{"compound": "wurtzite aluminium nitride", "system": "O–Y complex (O_N–Y_Al), charge 0, spin 1/2, about C1 symmetry, nucleus: Al with 4 N at 1.86 to 1.90 Å, 3.09 Å from the atom with the most spin", "method": "PBEsol on HSE06 geometries", "remark": "this charge is never the stable one; the isotropic part lacks core polarization", "isotropic ²⁷Al hyperfine coupling a [MHz]": 39.1, "axial ²⁷Al hyperfine coupling b (A∥ = a + 2b) [MHz]": 1.81}
{"compound": "cluster of 2 Ir atoms on the 2×1-reconstructed Si(100) surface with one H adsorbed on each dimer atom", "system": "most stable structure found, including reactions with the surface", "method": "HSE06+D3(BJ)//r²SCAN+rVV10", "remark": "the same calculation in r2SCAN+rVV10 missed its lab check; an atom lies within the surface; the lowest form lies wholly beneath the top layer; it reacts with the surface, and a lower structure may well be missing", "binding energy per atom against isolated adatoms (positive if bound) [eV]": 0.33}
{"compound": "amorphous oxide with a metal composition of In:Ga:Zn = 3:1:1", "system": "O atom (bonded to 3 In and 1 Zn; 2.99 Å from the defect) at interstitial H (charge -1; as a hydroxyl; nearest metals Zn at 2.4 Å, Zn at 2.7 Å, In at 2.7 Å, In at 2.9 Å and In at 2.9 Å)", "method": "HSE06 on r²SCAN geometries", "remark": "such values missed their lab check; a learned potential made the glass; metals trap two of the electrons, and in HSE06 such forms are almost never as stable as charge +1; includes a lasting rearrangement of the glass", "quadrupole coupling C_Q of ¹⁷O [MHz]": 2.45}
{"compound": "reaction Rh(C2H4)2(acac)* → Rh(C2H4)2* + acac* on Rh(111) precovered with 10.2 O per nm²", "system": "1.57 nm² cell, acac: acetylacetonate", "method": "RPBE//rev-vdW-DF2", "remark": "includes a transfer of charge that depends on the cell, and is probably overstated; the reactant is unbound in this method, so this means little", "activation barrier from the adsorbed reactant [eV]": 1.87}
{"compound": "amorphous oxide with a metal composition of In:Ga:Zn = 1:2:1", "system": "O atom (neighbours Zn at 1.94 Å (which has 4 O), Ga at 1.98 Å (5 O), Zn at 2.08 Å (4 O), Ga at 2.15 Å (5 O); 2.52 Å from the defect) at an O vacancy (charge +2; the missing O was bonded to 1 In and 2 Zn; nearest metals Zn at 2.0 Å, In at 2.0 Å, Zn at 2.1 Å, Ga at 3.5 Å and In at 3.7 Å)", "method": "LAK on r²SCAN geometries", "remark": "such values missed their lab check; a learned potential made the glass; includes a lasting rearrangement of the glass", "quadrupole coupling C_Q of ¹⁷O [MHz]": 4.76, "field-gradient asymmetry η": 0.24}
{"compound": "magnesium monoxide (MgO)", "space_group": "Fm-3m, No. 225", "system": "Li–vacancy complex (Li_Mg–V_O), charge -1, atom: Mg with 5 O at 2.11 to 2.12 Å, 2.1 Å from the defect", "method": "r2SCAN", "remark": "leaves out electrons in basins with no nucleus", "Bader charge of Mg (ground state) [e]": 1.62, "change in the Bader charge of Mg (from the perfect crystal) [e]": -0.05}
{"compound": "sapphire (aluminum(III) oxide)", "system": "C–Mg complex (C_Al–Mg_Al), charge +1, spin 1/2, about C1 symmetry, nucleus: Al with 6 O at 1.86 to 1.96 Å, 1.91 Å from the atom with the most spin", "method": "PBEsol on HSE06 geometries", "quadrupole coupling eQVzz/h of ²⁷Al [MHz]": 2.18, "net spin on the atom (in its Voronoi cell) [electrons]": -0.004}
{"compound": "α-cristobalite SiO2(101) with 4.9 Q³ silanols/nm²", "system": "C atom (in C5H14OSbSeSi; bonded to 3 H and C) of the adsorbed product of the step O-Sb(OEt)2* + Se(SiMe3)2 → O-Sb(OEt)(Se(SiMe3))* + SiMe3(OEt) (earlier: Sb(OEt)3 binds at O-H and loses OEt as EtOH), surface coverage 0.61 nm⁻²", "method": "r²SCAN+rVV10", "remark": "the product may have lower forms", "bond length C-H [Å]": 1.09, "bond length C-C [Å]": 1.51, "height above the adsorbate-free surface's top heavy atom [Å]": 1.5}
{"compound": "a shorted capacitor of wurtzite Al0.67Sc0.33N (0001) between Al(111) electrodes", "system": "8 cation planes thick, ordered alloy with zigzag chains of the rarer cation, fcc Al strained to fit the film, abrupt single-domain model, polarized from bottom to top, with one N moved from the film's outermost layer into the electrode at the top interface, one per 55 Å², neutral cell", "method": "PBEsol with a finer k-mesh on r²SCAN+rVV10 geometries", "remark": "not checked against measurements; an electrode reconstructed", "energy to move that N into the electrode [eV]": 2.47}
{"compound": "initially bare W(110), then modified (added H: 14.2 per nm²)", "system": "recoil ejection of H from the surface, kick along the outward normal to the H atom, which has 3 H-W bonds to the surface and is outermost, 0.85 nm² cell at 0 K", "method": "RPBE on r²SCAN geometries", "remark": "the same calculation in r2SCAN missed its lab check on differences between elements' cohesive energies", "frozen-atom removal energy (to take neutral H far away with every atom frozen) [eV]": 2.88}
{"compound": "bare Al(111)", "system": "Cl atom (bonded to Al of the surface; one of 2 alike) of the adsorbed product of the step SiH2Cl* → SiH2* + Cl* (earlier: SiH2Cl2 dissociates at its bond to Cl), coverage 0.91 per nm²", "method": "r²SCAN+rVV10", "remark": "the product may have lower forms", "bond length Cl-Al (to the surface) [Å]": 2.19, "height above the adsorbate-free surface's top heavy atom [Å]": 2.5}
{"compound": "bare Ni(111)", "system": "ordered monolayer of the thiol C12H26S (R-SH → RS* + ½ H2, R = dodecyl), 4.81 molecules per nm², 1 per cell", "method": "rev-vdW-DF2", "number of gauche bonds in the tails [per cell]": 0, "mean number of bonds to the surface [per molecule]": 3, "mean bond length from the molecule's S to the surface's Ni [Å]": 2.37}
{"compound": "complex of the products Y(N(CH3)2)Cl2 and Al(N(CH3)2)2Cl formed in the gas-phase ligand exchange of YCl3 with Al(N(CH3)2)3", "system": "multiplicity: singlet", "method": "ωB97X-D3(BJ)", "entropy at 298 K and 1 bar relative to the separated reactants [J/(mol K)]": -184.6, "Y-N distance (additional bond between the two reactants) [Å]": 2.30, "Y-N Mayer bond order (additional bond between the two reactants)": 0.52, "total Hirshfeld charge on the first reactant's atoms [e]": -0.20}
{"compound": "Ge-doped MgZnO2 (Pmc2₁), 12.5% Ge_Zn, 2.6×10²¹ cm⁻³", "system": "ordered-alloy crystal, periodically repeated neutral dopant, fixed undoped r2SCAN cell, mirror-only (m) site, no spin–orbit coupling", "method": "LAK on r²SCAN geometries", "remark": "not checked against measurements; the host is distorted throughout the cell; another form is close in energy, and other methods may prefer it", "shift of the valence band edge on doping (aligned at the host's cores) [eV]": -0.047, "spectral weight kept by the valence band edge [%]": 68, "share of the valence band edge on Ge [%]": 0.1}
{"compound": "gaseous BCl2(NMe2)", "system": "name: dichloro(dimethylamino)borane", "method": "binary-encounter-Bethe (BEB) theory on G0W0 levels//ωB97X-D3(BJ)", "remark": "not checked against measurements", "total electron-impact ionization cross section at 70 eV [Å²]": 16.6, "total electron-impact ionization cross section at 100 eV [Å²]": 16.0, "total electron-impact ionization cross section at 200 eV [Å²]": 12.6, "total electron-impact ionization cross section at 500 eV [Å²]": 7.28, "total electron-impact ionization cross section at 1000 eV [Å²]": 4.39}
{"compound": "the reaction SiH3CH3* → SiH2CH3* + H* on Co/Si-terminated CoSi(100) precovered with 1.3 iPr-amd per nm²", "system": "1.56 nm² cell, iPr-amd: N,N'-diisopropylacetamidinate", "method": "RPBE//rev-vdW-DF2", "reverse activation barrier from the separately adsorbed products [eV]": 0.59, "energy of the transition state relative to the gas-phase reactant [eV]": 0.17}
{"compound": "molybdenum monophosphide (MoP)", "space_group": "P-6m2, No. 187", "system": "B hopping between interstitial positions", "method": "r²SCAN+rVV10 on rescaled r²SCAN geometries", "remark": "not checked against measurements", "migration barrier for diffusion in three dimensions (without zero-point energy) [eV]": 1.71, "migration barrier for diffusion in three dimensions (with zero-point energy from r2SCAN) [eV]": 1.72}
{"compound": "aluminium antimonide (AlSb)", "space_group": "F-43m, No. 216", "system": "recoiling Al atom, 4-fold coordinated by Sb, 144 atoms in the cell, 0 K, knock-on direction ≈3° from [100] and 53° from an outward bond vector, Sb atom 4.7 Å ahead and 2.0 Å off that line", "method": "r²SCAN molecular dynamics", "remark": "not checked against measurements; run without spin, though a magnetic state lies lower", "energy stored in the relaxed damage (after a recoil of 14.3 eV) [eV]": 4.79}
{"compound": "amorphous In-Ga-Zn oxide (In:Ga:Zn = 2:1:2)", "system": "Ga atom (bonded to 5 O; 2.95 Å from the defect) at interstitial H (charge -1; as a hydroxyl; nearest metals In at 2.7 Å, Zn at 2.7 Å, Zn at 2.7 Å, Ga at 2.9 Å and Zn at 3.0 Å)", "method": "HSE06 on r²SCAN geometries", "remark": "such values missed their lab check; a learned potential made the glass; metals trap two of the electrons, and in HSE06 such forms are almost never as stable as charge +1; includes a lasting rearrangement of the glass", "quadrupole coupling C_Q of ⁷¹Ga [MHz]": -16.7}
{"compound": "(111) face of TiN with NH filling all positions of the missing next nitrogen layer", "system": "Cl atom (in Cl2Ti; bonded to Ti; accepting an H bond from N; one of 2 alike) of the adsorbed product of the step N-TiCl3* + H → N-TiCl2* + HCl (earlier: TiCl4 binds at N-H and loses Cl as HCl), surface coverage 1.08 nm⁻²", "method": "r²SCAN ΔSCF on r²SCAN+rVV10 geometries", "remark": "its lab check passed, but had no case like this; an idealized termination; the product may have lower forms", "core-level Cl 2p3/2 binding energy (from the Fermi level, calibrated to one measured line) [eV]": 198.38}
{"compound": "fourth first-order saddle point for rupture of the Si-N bond of the Si(NH2)2(OH)-NHSiH3 cluster (a model of silicon nitride) by OH⁻ in aqueous solution", "system": "6 further explicit waters, etchant at 1 mol/L, associative path; at this point: H transfer", "method": "ωB97M-V/SMD//B3LYP-D4", "Si-N Wiberg bond order (bond to the leaving group)": 0.49, "intrinsic atomic orbital charge on the central Si [e]": 1.74, "intrinsic atomic orbital charge on the leaving N [e]": -1.04}
{"compound": "hydroxylated monoclinic HfO2(-111), with 2.3 terminal OH and 2.3 bridging OH per nm²", "system": "band of the S-O stretch of O bonded to S (one mode per cell) at the reacting site after the step OH* + MeSO3H → O3SMe* + H2O, 1.3 nm² cell", "method": "PBEsol", "remark": "such values missed their lab check in r2SCAN+rVV10; the product may have lower forms", "harmonic wavenumber [cm-1]": 1220}
{"compound": "amorphous gallium zinc oxide with an atomic Ga:Zn ratio of 1:1", "system": "O atom (bonded to 2 Ga and 1 Zn; 3.45 Å from the defect) at interstitial H (charge -1; as a hydroxyl; nearest metals Zn at 2.4 Å, Zn at 2.5 Å, Ga at 2.6 Å, Ga at 2.7 Å and Zn at 2.7 Å)", "method": "r2SCAN", "remark": "such values missed their lab check; a learned potential made the glass; metals trap two of the electrons; includes a lasting rearrangement of the glass", "quadrupole coupling C_Q of ¹⁷O [MHz]": 4.24, "field-gradient asymmetry η": 0.59}
{"compound": "single Ir adatom at an Al-substituted B-type step of Ir(111), with every second edge atom replaced by Al", "method": "transition-state theory on r²SCAN+rVV10", "remark": "this method missed its lab check on barriers; the adatom is metastable, as it's lower once it enters or rearranges the surface; the program warned about an electronic state; the added element's arrangement is assumed; the prefactor is assumed, and may be tenfold off", "rate per path of descending the step by exchange (25 °C) [s⁻¹]": 2.8e+09, "rate per path of descending the step by exchange (100 °C) [s⁻¹]": 1.1e+10, "rate per path of descending the step by exchange (250 °C) [s⁻¹]": 5e+10}